DFT results

MFM capacitor at 0 V (ferroelectric: Pca21 Hf<sub>0.5</sub>Zr<sub>0.5</sub>O<sub>2</sub> (111), both electrodes: Rh (111)), 6 cation planes thick, ordered alloy, fcc Rh strained to fit the film, abrupt single-domain model, polarization counted from cubic fluorite, with 1 O removed for each outermost cation at its top interface, polarized toward the top interface by PBEsol with a finer k-mesh on r²SCAN+rVV10 geometries (remark: the same calculation in HSE06 missed its lab check) → electron barrier Φ<sub>e</sub> at the interface with negative bound polarization charge 1.66 eV, n-type SBH (polarization into the interface) 1.17 eV, Φ<sub>p</sub> (P pointing away from the interface) 2.34 eV, φ<sub>Bp</sub> at the interface where P points from the film into the electrode 2.83 eV
short-circuited Mo(110)/wurtzite Al<sub>0.67</sub>Sc<sub>0.33</sub>N(0001)/Mo(110) capacitor, 8 cation planes thick, ordered alloy with zigzag chains of the rarer cation, bcc Mo strained to fit the film, abrupt single-domain model, with Al in place of all the outermost cations at its top interface, polarized toward the top interface by TASK on r²SCAN+rVV10 geometries (remark: the same calculation in HSE06 missed its lab check) → electron barrier Φ<sub>e</sub> at the interface with negative bound polarization charge 1.26 eV, n-type SBH (polarization into the interface) 1.72 eV, Φ<sub>p</sub> (P pointing away from the interface) 2.65 eV, φ<sub>Bp</sub> at the interface where P points from the film into the electrode 2.19 eV